r2SCAN+rVV10 run on NEt3 adsorbed on 4H-SiC(0001), with one OH on each top Si atom, coverage 1.02 per nm², intact (remark: an idealized termination) finished: O-H(surf)···N hydrogen bond length (shortest, H···N) = 1.86 angstrom, largest C-H bond length change, adsorbed minus free molecule = -0.015 angstrom, largest C-N bond length change, adsorbed minus free molecule = 0.011 angstrom